{"compound": "CdAl4As4Se", "space_group": "No. 160", "system": "H at an interstitial site (H(i))", "method": "HSE06", "(+/-) transition level above the valence band [eV]": 1.19, "(+/-) transition level below the conduction band [eV]": 1.05}
{"compound": "RbSb2", "space_group": "No. 12", "system": "missing Rb atom (v(Rb))", "method": "HSE06", "(0/-) acceptor level above the valence band [eV]": 0.08, "(0/-) acceptor level below the conduction band [eV]": 0.80}